Simulation summary

At the GGA-PBEsol level, a neutral vacant fluorine site (Va_F) (site 3 of 3) in Zn3GeTe2F6 (C2) (calculated in a cell of 36 atoms) shows a net spin magnetisation per cell of 1 μB and a maximum local spin moment of 0.173 μB.
At the GGA-PBEsol level, a lead atom occupying an indium lattice site (Pb_In) in Ni3In (P6_3/mmc) (1 out of 6) (remark: doubtful) shows a net spin magnetisation per cell of 1.935 μB.
According to v2-sregTM, a gold atom occupying a nickel lattice site (Au_Ni) in NiO (Fm-3m) (12.5% Au-doped) (remark: not the ground state; doubtful: the moment doesn't fit the electron count, so bands are partly filled on this k-mesh) has a net spin magnetisation per cell of 12.84 μB and a maximum local spin moment of 1.655 μB.
According to DD-RSH-CAM, a molybdenum atom occupying a tin lattice site (Mo_Sn) in pyrite-type SnO2 (Pa-3) (12.5% Mo-doped) has a net spin magnetisation per cell of 1.998 μB and a maximum local spin moment of 1.772 μB.
At the LDA level, a neutral vacant cadmium site (Va_Cd) (site 2 of 8) in Cd2SSe (R3m) (calculated in a cell of 48 atoms) (remark: doubtful) shows a net spin magnetisation per cell of 0.213 μB and a maximum local spin moment of 0.055 μB.
At the optB86b-vdW+U level, a tin atom occupying a vanadium lattice site (Sn_V) in MnBiVO5 (P-1) (1 out of 4) shows a net spin magnetisation per cell of 0.999 μB and a maximum local spin moment of 4.611 μB.
According to GGA-PBEsol, a zinc atom occupying a thallium lattice site (Zn_Tl) (next to 3 F and 3 O) in Tl3TeO3F3 (R3) (1 out of 9) has a net spin magnetisation per cell of 1 μB and a maximum local spin moment of 0.196 μB.
According to r²SCAN, a platinum atom occupying a germanium lattice site (Pt_Ge) in Sr2GeO4 (P2_1/c) (1 out of 4) has a net spin magnetisation per cell of 2 μB and a maximum local spin moment of 0.749 μB.
According to r²SCAN, a chlorine atom occupying a fluorine lattice site (Cl_F) in BaRhF6 (R-3m) (1 out of 18) has a net spin magnetisation per cell of 3 μB and a maximum local spin moment of 0.634 μB.
At the r2SCANh level, a lithium atom occupying an aluminum lattice site (Li_Al) in zinc-blende AlAs (1 out of 16) (remark: doubtful) shows a net spin magnetisation per cell of 0.249 μB and a maximum local spin moment of 0.020 μB.
According to optB88-vdW, an antimony atom occupying a tellurium lattice site (Sb_Te) in Ag2Al2Se3Te (C2) (1 out of 4) has a net spin magnetisation per cell of 1 μB and a maximum local spin moment of 0.452 μB.
At the GGA-PBEsol level, a phosphorus atom occupying an oxygen lattice site (P_O) (1-fold site) in RbInW2O8 (P-3m1) (4.17% P-doped) shows a net spin magnetisation per cell of 1 μB and a maximum local spin moment of 0.402 μB.
At the r²SCAN level, Ge substituting for As in Rb2SnAs2 (Ibam) (1 in 12) shows a net spin magnetisation per cell of 1 μB and a maximum local spin moment of 0.354 μB.
At the rVV10 level, Pd substituting for Si (site 2 of 2) in SiSe2 (P21/c) (1 in 8) (remark: doubtful) shows a net spin magnetisation per cell of 0.125 μB and a maximum local spin moment of 0.045 μB.
At the SOGGA level, a neutral Na interstitial in Na2TiF6 (P-31m) (27-atom cell) shows a net spin magnetisation per cell of 1 μB and a maximum local spin moment of 0.308 μB.
According to GGA-PBEsol, a neutral vacant oxygen site (Va_O) in K3ReC4N4O2 (P-1) (calculated in a cell of 28 atoms) has a net spin magnetisation per cell of 2 μB.
According to r2SCAN+D3(BJ), a neutral indium antisite on the selenium site (In_Se) (site 3 of 4) in InGa3Te2Se2 (P3m1) (calculated in a cell of 48 atoms) has a net spin magnetisation per cell of 1 μB and a maximum local spin moment of 0.123 μB.
According to MGGAC, an aluminum atom occupying a manganese lattice site (Al_Mn) (site 2 of 2) in α-MnMoO4 (25% Al-doped) (remark: not the ground state) has a net spin magnetisation per cell of 16 μB and a maximum local spin moment of 4.475 μB.
At the PBEsol+U level, a ruthenium atom occupying a silicon lattice site (Ru_Si) in pyrite-type SiN2 (1 out of 16) shows a net spin magnetisation per cell of 2.001 μB and a maximum local spin moment of 1.340 μB.
According to GGA-PBEsol, a neutral N vacancy (site 4 of 8) in ScInAl6N8 (P3m1) (48-atom cell) (remark: doubtful) has a net spin magnetisation per cell of 0.125 μB and a maximum local spin moment of 0.006 μB.
At the GGA-PBEsol level, a neutral Zr interstitial in Ni2ZrSnO6 (R3) (40-atom cell) (remark: not the ground state) shows a net spin magnetisation per cell of 14 μB and a maximum local spin moment of 1.462 μB.
At the r²SCAN level, the neutral oxygen interstitial (O_i) in FrCu3S2 (P-3m1) (calculated in a cell of 36 atoms) (remark: doubtful: the moment doesn't fit the electron count, so bands are partly filled on this k-mesh) shows a net spin magnetisation per cell of 1.895 μB and a maximum local spin moment of 0.445 μB.
According to r2SCAN+D3(BJ), a neutral vacant arsenic site (Va_As) (next to 4 In) in In2Al3PAs4 (R3m) (calculated in a cell of 40 atoms) (remark: doubtful: the moment doesn't fit the electron count, so bands are partly filled on this k-mesh) has a net spin magnetisation per cell of 0.688 μB and a maximum local spin moment of 0.058 μB.
At the r²SCAN level, a lead atom occupying an aluminum lattice site (Pb_Al) (site 1 of 7) in Al7P5Sb2 (Cm) (1 out of 21) (remark: doubtful) shows a net spin magnetisation per cell of 0.334 μB and a maximum local spin moment of 0.042 μB.
According to GGA-PBEsol, V substituting for Ni in ilmenite NiTiO3 (R-3) (1 in 8) (remark: doubtful: the moment doesn't fit the electron count, so bands are partly filled on this k-mesh) has a net spin magnetisation per cell of 14.54 μB and a maximum local spin moment of 1.421 μB.
At the GGA-PBEsol level, a neutral vacant fluorine site (Va_F) (5-fold site) in Cs2InF5 (P4/mmm) (calculated in a cell of 32 atoms) shows a net spin magnetisation per cell of 1 μB and a maximum local spin moment of 0.138 μB.
According to HSE, a barium atom occupying a cesium lattice site (Ba_Cs) in Cs2MoCl4Br2 (I4/mmm) (1 out of 8) has a net spin magnetisation per cell of 9 μB.
According to r²SCAN, a neutral vacant palladium site (Va_Pd) (site 4 of 5) in CrPd14Te (P4/mmm) (calculated in a cell of 32 atoms) (remark: doubtful) has a net spin magnetisation per cell of 5.023 μB.
According to HLE17, a sulfur atom occupying an oxygen lattice site (S_O) (site 4 of 4) in MgMn4O8 (C2) (1 out of 16) has a net spin magnetisation per cell of 0.004 μB and a maximum local spin moment of 3.830 μB.
According to r²SCAN, a neutral vacant tin site (Va_Sn) in Na2MnSnSe4 (I-4) (calculated in a cell of 32 atoms) has a net spin magnetisation per cell of 0.000 μB and a maximum local spin moment of 3.863 μB.
According to LDA, a magnesium atom occupying a molybdenum lattice site (Mg_Mo) (site 1 of 2) in beta′-MoO3 (P2_1/c) (1 out of 8) has a net spin magnetisation per cell of 4 μB and a maximum local spin moment of 1.453 μB.
At the r2SCAN+rVV10 level, a neutral vacant tungsten site (Va_W) in MoWS2Te2 (P-6m2) (calculated in a cell of 24 atoms) (remark: doubtful: the moment doesn't fit the electron count, so bands are partly filled on this k-mesh) shows a net spin magnetisation per cell of 1.499 μB and a maximum local spin moment of 0.183 μB.